DFT results

[r²SCAN+rVV10] Hf3Si (201) in P4_2/n, No. 86: work function φ = 3.74 eV
[r2SCAN meta-GGA] ZrNiAu (110) in I4mm, No. 107, spin polarisation off: work function φ = 4.26 eV
[r2SCAN meta-GGA] V2FeGe (100) in Ama2, No. 40: work function φ = 3.79 eV
[r²SCAN+rVV10] ZrMoAl6 in P4/mmm, (101) surface: work function φ = 4.31 eV
[r2SCAN meta-GGA] Nb3AsTe3 (10-10) in P6_3/m, No. 176: work function φ = 4.92 eV
[r²SCAN+rVV10] TaRuB (311) in Pmma, No. 51: work function φ = 4.80 eV
[r²SCAN+rVV10] SrPd3Cu2 (21-30) in P6/mmm, No. 191: work function φ = 3.70 eV
[r2SCAN meta-GGA] MnFeB (113) in Fmmm, No. 69: work function φ = 4.48 eV
[r2SCAN meta-GGA] AcSn5 in Immm, (001) surface: work function φ = 4.23 eV
[RPBE] Pd6B in C2/c, (101) surface: work function φ = 4.86 eV
[r²SCAN+rVV10] Sc3SeS2 (103) in Immm, No. 71: work function φ = 2.92 eV
[r2SCAN meta-GGA] TiIr3Al2 (11-20) in P-3m1, No. 164: work function φ = 4.92 eV